Compound; Space group; System; Functional; Ionization energy [eV]
OPb; P4/nmm, #129; isolated sheet, 1L nanosheet; rVV10; 4.75
ordered GaP0.2As0.4Sb0.4(11-20) slab; R3m, #160; t_film = 6.2 Å; LAK; 5.08